Calculations on gaseous AlMe(OH2) (name: aqua(methyl)aluminium) with ωB97X-D3(BJ) yield a Al-C distance of 2.012 Å, a Al-O distance of 2.209 Å and a C-Al-O angle of 85 degrees.

Calculations on Ta((CH3)3CN)(N(CH3)2) adsorbed on N-terminated ε-TaN(10-11) with rev-vdW-DF2 (remark: this method missed its lab check) yield a formation energy (against Ta(s), CH4(g), NH3(g) and H2(g)) of 1.59 eV.

With r2SCAN + Landauer transport, we obtain for W at the (10-11)[1-210] symmetric tilt grain boundary in hcp Ru (substituting for Ru, 7.6 solute atoms per nm²) (remark: this method missed its lab check on pure metals' clean boundaries; may not be converged) a specific resistance added to the clean boundary's of 0.21 fΩ m², a specific resistance of 0.494 fΩ m², a mean electron reflection probability of 44.5 % and a Landauer conductance per area of 0.9015 ×10¹⁵ S/m².

With PBEsol, we obtain for the band of the symmetric C-H stretch of CH3 bonded to O (2 modes per cell) at the reacting site after the step O-H* + SiPh(OMe)3 → O-SiPh(OMe)2* + MeOH on amorphous SiO2 with 4.1 OH/nm² (lateral cell size 1.5 nm²) (remark: one small patch, and a learned potential made the glass; the product may have lower forms) a mean length of the stretching bonds of 1.105 Å.